{"formula": "bare θ-TaN(0001), ending in Ta", "case": "S atom (bonded to 3 Ta of the surface) of reacted EtSH (split into C2H5 (on Ta), S (on Ta) and H (on Ta)), coverage 1.12 per nm²", "xc": "r2SCAN+rVV10", "remark": "the surface is metastable, as it has a lower form; other products may be lower", "shortest S–Ta bond length to the surface [Å]": 2.37, "longest S–Ta(surf) bond length [Å]": 2.61, "height h above the top non-H atom of the adsorbate-free slab [Å]": 1.8}